Computed values

Within DFT (PBEsol), the BeSnAs2(11-20) surface [R3m] (slab thickness = 7.9 Å) (remark: doubtful: it includes the strain energy of another functional's geometry) is found to have a γ_surf of 0.71 J/m^2.
the TiVO4(010) surface [Cmmm] (slab thickness = 13.0 Å) was studied in RPBE (remark: doubtful: it includes the strain energy of another functional's geometry), where its γ_surf equals 0.04 J/m^2.